First-principles data

rev-vdW-DF2 gives Ru(0001)-adsorbed Ru(CH$_{2}$C(CH)CH$_{2}$)(CO)$_{3}$ (remark: this method missed its lab check; a ligand is bound by another atom than usual) an E$_{f}$ (vs. Ru(s), CH$_{4}$(g), H$_{2}$O(g), H$_{2}$(g)) of 6.57 eV.

rev-vdW-DF2 gives CHCHCHCHCHCC adsorbed on the Mo(110) surface (remark: this method missed its lab check) a reaction energy of formation from gaseous CH$_{4}$ and gaseous H$_{2}$ of 4.95 eV.